formula	symmetry	case	method	result
Ta2NiSe4	P-3m1, #164	(0001) surface plane	r2SCAN+rVV10	work function φ 5.36 eV
1T-TiSe2	P-3m1, #164	-	optB86b-vdW	magnetic moment per atom 0.00 μB per atom
CaMg2Cu2	Cmmm, #65	-	DFT-r2SCAN	formation energy -0.09 eV/atom
SrSc2S4	Pnma, #62	-	DFT-r2SCAN	ρ_calc 3.34 g/cm³; energy relative to competing phases -39 meV atom⁻¹; cohesive energy of the solid 5.40 eV/atom
Hf5O2N5	C2/m, #12	-	DFT (LDA)	bulk elastic modulus 271 GPa
ordered Ge0.5Si0.5O2	Cmmm, #65	-	DFT-r2SCAN	formation energy -2.33 eV/atom
CdGeAsP	I212121, #24	(110) surface plane	HSE06, as a correction to r2SCAN+rVV10	ionization energy (HSE06) 5.33 eV; EA (HSE06) 4.20 eV
RbAlTe2	I4/mcm, #140	-	an optimally tuned hybrid (PBE-based, with a spin-orbit correction)	excess of the minimum direct energy gap over Eg as predicted by the optimally tuned hybrid 0.42 eV